W4MoO12 (#139), vanadium replacing tungsten, 1/8 substitution / HSE06 (remark: doubtful: the cells may differ in a second way, such as a distortion that only some of them made, so their differences needn't come from the stated change) / density of states within about 0.4 eV of the Fermi energy 0.123 states/eV per atom / spin polarization near EF 5.07 % / net spin magnetisation per cell 5.897 Bohr magnetons / maximum site-projected spin moment 1.562 Bohr magnetons
La2AgSi3 (#187), neutral lanthanum vacancy (V_{La}), simulation box of 24 atoms / LDA / density of states within about 0.4 eV of the Fermi energy 0.610 states/eV per atom
WTi2Si2C5 (#160), neutral tungsten on the silicon site (W_{Si}) (site 1 of 2), simulation box of 40 atoms / r²SCAN (remark: doubtful: the average over energy may be far from the value at the Fermi level itself, and can even change the other way) / density of states within about 0.4 eV of the Fermi energy 0.301 states/eV per atom
CdMo11Ir4 (#141), long dopant–dopant distance / HSE06 / density of states within about 0.4 eV of the Fermi energy 0.822 states/eV per atom
La5Ru2Ga (#69) / HISS / density of states within about 0.4 eV of the Fermi energy 0.725 states/eV per atom
WRu4Al3 (#139), neutral aluminum on the tungsten site (Al_{W}), simulation box of 32 atoms / optB88-vdW / density of states within about 0.4 eV of the Fermi energy 0.480 states/eV per atom
TiMo3S2Se6 (#8), chlorine replacing sulfur (Cl_{S}) (next to 1 Mo and 2 Ti), 1/4 substitution / HSEsol / density of states within about 0.4 eV of the Fermi energy 0.143 states/eV per atom
Ti2NbIn (#123), neutral titanium vacancy (V_{Ti}), simulation box of 32 atoms / r²SCAN / density of states within about 0.4 eV of the Fermi energy 1.031 states/eV per atom